| formula | case | theory | remark | mean energy of formation per adsorbate from H$_2$O(g) and H$_2$(g) at 3.4 per nm² [eV] | mean energy of formation per adsorbate from H$_2$O(g) and H$_2$(g) at 8.4 per nm² [eV] | mean energy of formation per adsorbate from H$_2$O(g) and H$_2$(g) at 10.1 per nm² [eV] |
|---|---|---|---|---|---|---|
| OH adsorbed on Ir(100) | A = 1.19 nm² | rev-vdW-DF2 | lies above a mixture of thinner and denser layers in rev-vdW-DF2 | -0.48 | -0.38 | -0.30 |